First-principles data

compound; space group; system; theory; magnetic moment [μB per atom]
Ni2SeO; P4/mmm; -; PW91; 0.34
VSeO5; Pnma; lattice fixed to that of SnSeO5; DFT-PBE; 0.14
Pd3Co2NiSi3; Pm; on the lattice of Pd3Pt2NiSi3; vdW-DF-C09; 0.15
Bi2RuFeO6; R3; +2% biaxial strain in the (0001) plane; DFT-r2SCAN; 0.49